DFT-r2SCAN gives monoclinic Ti3Nb2MoB4 (space group P2/m, #10) an energy of formation of -0.71 eV/atom.
r2SCAN+rVV10 gives Ti3SiN (space group Cmcm) a volume of 12.9 Å³/atom.
As measured, EuO (Fm-3m) has an ordered moment of 6.9 μB (rock salt, for Eu) and a saturation magnetisation of 2.413 T (low temperature). DFT-r2SCAN gives EuO (space group Fm-3m) a largest atomic moment of 6.65 μB, a magnetisation of 2.53 T, a size of the spin polarisation at Fermi level of 84 % and a lead of parallel spins over the best other order of 43 meV per magnetic atom.
DFT-r2SCAN gives monoclinic Zr2NiAs(012) (space group P21/m, #11) (no spin) a work function of 3.71 eV.
HSE06, as a correction to r2SCAN+rVV10 gives monoclinic InTeS(110) (space group P21/c, #14) an ionisation energy by HSE06 of 5.26 eV and an electron affinity by HSE06 of 4.77 eV.
DFT-PBEsol predicts that Heusler MgNi2Sb has a bulk modulus of 127 GPa.
r2SCAN+rVV10 gives Ba5SrO6 (space group C2/m) a volume of 20.3 Å³/atom.
DFT-r2SCAN predicts that tetragonal BaTaO2N (space group P4/mmm, #123) has a density of 8.76 g/cm³, an energy above competing phases of 76 meV/atom and a cohesive energy of 6.68 eV/atom.
r2SCAN+rVV10 gives hexagonal Ca(SH)Br (space group P63mc, #186) (no spin) a volume of 24.3 Å³/atom.
the study of doping limits (r2SCAN+rVV10, against HSE06's band edges) predicts that wurtz-stannite Cu2CdSiSe4 has a n-type doping limit below the conduction-band bottom of 0.79 eV and a p-type doping limit above the valence-band top of 0.05 eV.
r2SCAN+rVV10 gives Mg4TeSe2S (space group P-4m2) a shear modulus of 16 GPa and a Young's modulus of 44 GPa.
r2SCAN's harmonic phonons gives monoclinic SbO(PO4) (space group C2/c, #15) a zero-point shift of the gap at a fixed lattice, with r2SCAN's phonons of -604 meV and a shift of the gap at 300 K at a fixed lattice, with r2SCAN's phonons of -749 meV.
DFT-r2SCAN gives TaCoSi (space group Pnma) (remark: −2.52 eV on another face) an adsorption energy of O by r2SCAN of -1.477 eV.
DFT-r2SCAN predicts that orthorhombic Y2GaSbO7 (space group Imma, #74) has a volume of 12.0 Å³/atom.
r2SCAN+rVV10 gives Cd3BeTe4 (space group I-42m) a computed band gap of 1.65 eV.
DFT-r2SCAN gives orthorhombic TaWNi6 (space group Pmm2, #25) a net moment of 0.00 μB/atom.
r2SCAN+rVV10 predicts that orthorhombic ordered SnTe0.25Se0.75 (space group Pmn21, #31) has a net moment of 0.00 μB/atom.
HSE06+D3 predicts that rhombohedral ordered ZnTe0.5Se0.5 (space group R3m, #160) has a net moment of 0.00 μB/atom.
HSEsol gives monoclinic LiPb11Sn4Te16 (space group Cm, #8) (no spin) a volume of 32.2 Å³/atom.
DFT-r2SCAN gives the (131) surface of ZrTi5C6 (space group C2/m) an adsorption energy of whole H2O in r2SCAN of -0.74 eV.
the study of a defect (r2SCAN, against HSE06's band edges) predicts that Na in an interstitial position (Na_i) in triclinic WO3 has a defect's formation energy in mid-gap, under the growth that favours it of -1.19 eV and a mid-gap cost of interstitial Na from its element of -3.87 eV.
DFT-r2SCAN predicts that LiCuIrO4 (space group Imma) has a volume of 11.0 Å³/atom.
DFT-r2SCAN predicts that the (011) surface of Ti5P3 (space group Pnma) has a work function of 4.01 eV.
r2SCAN+rVV10 predicts that orthorhombic Sc4TaN5 (space group Immm, #71) has a bulk modulus of 246 GPa.
r2SCAN, harmonic predicts that hexagonal Zr3Al3C5 (space group P63/mmc, #194) has a lowest optical phonon at Γ (negative if imaginary) by r2SCAN of 60 cm⁻¹, a highest phonon at Γ without the LO shift by r2SCAN of 790 cm⁻¹, a lowest phonon among the waves that double the cell (negative if imaginary) by r2SCAN of -54 cm⁻¹, a most imaginary phonon (negative, or 0 if there is none) by r2SCAN of -54 cm⁻¹ and a top of the phonon spectrum by r2SCAN of 816 cm⁻¹.
the study of adsorption in HSE06+D4 (starting from r2SCAN's structures) predicts that Ruddlesden–Popper NaNdTiO4(001) (space group P4/nmm, #129) has an adsorption energy of OH by HSE06+D4 of 2.32 eV.
DFT-r2SCAN gives the (111) surface of Ti2ReB2 (space group P4/mbm) a surface energy of 3.58 J/m2.
DFT-r2SCAN gives cubic ScZr6N8 (space group Fm-3m, #225) an energy of formation of -1.90 eV/atom.
DFT-HSE06 predicts that trigonal Pt3P2S8 (space group P-3m1, #164) has a computed least direct gap of 3.27 eV, a computed band gap with spin-orbit coupling of 3.07 eV, a density of 4.31 g/cm³ and an energy above competing phases of -13 meV/atom.
DFT-r2SCAN gives SrMg9Al3 (space group C2/m) a net moment of 0.00 μB/atom.
DFT-r2SCAN predicts that tetragonal Sm2CoGa8(112) (space group P4/mmm, #123) (no spin) has a work function of 3.93 eV.
DFT-r2SCAN gives α-ZrSi(110) a work function of 3.67 eV.